A Cu atom (in C10H14CuO4; bonded to O and C, and to 3 Mo of the surface) of the adsorbed product of the step Cu(acac)2 → Cu(acac)* + acac* on bare Mo(110) (coverage 0.89 per nm²) was studied in PBEsol ΔSCF on r2SCAN+rVV10 geometries (remark: not checked against measurements; the product may have lower forms; less sure for a transition metal in a compound), where its core-level Cu 2p3/2 binding-energy shift (relative to Cu bonded to 2 O and 2 C in gaseous Cu(hfac)(vtms), after adding the adsorbate-free surface's work function) equals -2.26 eV.
Within HSE06 ΔSCF on r2SCAN+rVV10 geometries, a surface Cu atom (bonded to O, and to Cl of the adsorbate; 0.7 Å below the adsorbate-free surface's top heavy atom; one of 3 alike) beside the adsorbed product of the step HfCl4 → HfCl3* + Cl* on clean Cu2O(111) surface (surface coverage 0.81 nm⁻²) (remark: its lab check passed, but had no case like this; another termination may be more stable; the surface is metastable, as it has a lower form; the product may have lower forms; less sure, as electrons probably drifted into a level that the hole pulls down; less sure for a transition metal in a compound) is found to have a copper 2p3/2 core-electron binding energy shift (ΔCEBE) from the same level in the substrate of -0.10 eV.
Within HSE06 ΔSCF on r2SCAN+rVV10 geometries, a Cu atom (bonded to 2 N; one of 2 alike) of gaseous (N,N'-diisopropylacetamidinato)copper dimer ([Cu(iPr-amd)]2) (isolated molecule) (remark: its lab check passed, but lacked some of these elements; less sure for a transition metal in a compound) is found to have a core-level Cu 2p3/2 binding-energy shift (relative to Cu bonded to 2 O and 2 C in gaseous Cu(hfac)(vtms)) of -2.14 eV.